Simulation summary

Li3Sm2DyS6 (C2/m) by DFT-r2SCAN -> minimum Li–S interatomic distance 2.71 Å, minimum Dy–S interatomic distance 2.74 Å, minimum Sm–S interatomic distance 2.79 Å
Ni₂PdP (Cmcm) by DFT-r2SCAN -> bulk resistivity times mean free path along the axis where the product is largest 17.2 ×10⁻¹⁶ Ω m²
SrNi₂P₂ (I4/mmm) by DFT-r2SCAN -> number of electrons in occupied 3d states per Ni atom 8.9, normalized first moment of the occupied Ni 3d projected density of states about EF -2.56 eV, number of electrons in occupied 3p states per P atom 4.1, normalized first moment of the occupied P 3p projected density of states about EF -4.13 eV
Co₂Rh₉Zn (P4/mmm) by DFT-r2SCAN -> formation energy -0.04 eV atom⁻¹
HfZr₁₄Ti (Amm2) by DFT-r2SCAN -> minimum Zr–Ti interatomic distance 2.95 Å, dNN(Zr–Zr) 3.08 Å, minimum Hf–Zr interatomic distance 3.11 Å
Cu₂MnCr₃S₈ (Pmna) by DFT-r2SCAN -> bulk resistivity times mean free path along the axis where the product is largest 50.6 ×10⁻¹⁶ Ω m², current spin polarisation P 72 %
BaMgAg₂Au (Imm2) by DFT-r2SCAN -> optical reflectivity R at 450 nm 58 %, optical reflectivity R at 550 nm 67 %, optical reflectivity R at 633 nm 68 %, optical reflectivity R at 650 nm 69 %
Hf₂TaFe₅B₂ (P4/mbm) by DFT-r2SCAN -> mean Bader basin volume V_Bader of Hf 12.1 Å^3, mean Bader basin volume V_Bader of Ta 14.0 Å^3, mean Bader basin volume V_Bader of Fe 12.4 Å^3, mean Bader basin volume V_Bader of B 8.8 Å^3